We ran DFT (r2SCAN) on Y2MgCo2 (space group Cmmm) and found that its mean Bader charge (Y) is 1.46 e, its mean Bader charge (Mg) is 0.15 e and its mean Bader charge (Co) is -1.53 e.
When AgCuRhO$_{4}$ (space group Imma, orthorhombic) is calculated with r2SCAN+U, the mean Bader charge (Ag) is 0.85 e, the mean Bader charge (Cu) is 1.20 e, the mean Bader charge (Rh) is 1.68 e and the mean Bader charge (O) is -0.93 e.
When Sc$_{4}$GeAs$_{3}$ (space group Pm$\bar{3}$m, cubic) is calculated with DFT (r2SCAN), the mean Bader charge (Sc) is 1.64 e, the mean Bader charge (Ge) is -1.58 e and the mean Bader charge (As) is -1.65 e.
We ran r2SCAN+rVV10 on Cd3BeSe4 (space group P-43m) and found that its mean Bader charge (Cd) is 0.80 e, its mean Bader charge (Be) is 1.64 e and its mean Bader charge (Se) is -1.01 e.
We ran r2SCAN+rVV10 on Sn2GeTe3 (space group Immm) and found that its mean Bader charge (Sn) is 0.68 e, its mean Bader charge (Ge) is 0.44 e and its mean Bader charge (Te) is -0.60 e.
We ran r2SCAN+rVV10 on Li$_{2}$CuTaSe$_{4}$ (space group P$\bar{4}$2m, tetragonal) and found that its mean Bader charge (Li) is 0.88 e, its mean Bader charge (Cu) is 0.35 e, its mean Bader charge (Ta) is 1.72 e and its mean Bader charge (Se) is -0.96 e.
We ran r2SCAN+rVV10 on BiInBr6 (space group C2) and found that its mean Bader charge (Bi) is 1.52 e, its mean Bader charge (In) is 1.52 e and its mean Bader charge (Br) is -0.51 e.
When NbVCSe$_{2}$ (space group P3m1, trigonal) is calculated with r2SCAN+rVV10, the mean Bader charge (Nb) is 1.64 e, the mean Bader charge (V) is 1.46 e, the mean Bader charge (C) is -1.82 e and the mean Bader charge (Se) is -0.64 e.
We ran DFT (r2SCAN) on CaAg$_{2}$Al$_{3}$ (space group P6/mmm, hexagonal) and found that its mean Bader charge (Ca) is 1.40 e, its mean Bader charge (Ag) is -1.39 e and its mean Bader charge (Al) is 0.46 e.
We ran DFT (r2SCAN) on Sr$_{3}$Pd$_{6}$PtB$_{2}$ (space group R$\bar{3}$m, rhombohedral) and found that its mean Bader charge (Sr) is 1.34 e, its mean Bader charge (Pd) is -0.51 e, its mean Bader charge (Pt) is -1.11 e and its mean Bader charge (B) is 0.09 e.
We ran DFT (r2SCAN) on BaLa$_{2}$Ru (space group R$\bar{3}$m, rhombohedral) and found that its mean Bader charge (Ba) is 0.18 e, its mean Bader charge (La) is 0.85 e and its mean Bader charge (Ru) is -1.87 e.
When C$_{8}$H$_{8}$O$_{2}$ (space group P$\bar{1}$, triclinic) is calculated with r2SCAN+rVV10, the mean Bader charge (C) is 0.19 e, the mean Bader charge (H) is 0.13 e and the mean Bader charge (O) is -1.25 e.
When lithium oxalate (space group P2$_{1}$/c, monoclinic) is calculated with DFT (r2SCAN), the mean Bader charge (Li) is 0.91 e, the mean Bader charge (C) is 1.76 e and the mean Bader charge (O) is -1.34 e.
We ran DFT (r2SCAN) on Co$_{2}$Rh$_{7}$ (space group P$\bar{3}$1m, trigonal) and found that its mean Bader charge (Co) is 0.42 e and its mean Bader charge (Rh) is -0.12 e.
We ran r2SCAN+rVV10 on Gd$_{2}$TeS$_{2}$ (space group P$\bar{3}$m1, trigonal) and found that its mean Bader charge (Gd) is 1.89 e, its mean Bader charge (Te) is -1.24 e and its mean Bader charge (S) is -1.27 e.
When Ni$_{2}$CoAl (space group I4/mmm, tetragonal) is calculated with DFT (r2SCAN), the mean Bader charge (Ni) is -0.79 e, the mean Bader charge (Co) is -0.42 e and the mean Bader charge (Al) is 2.00 e.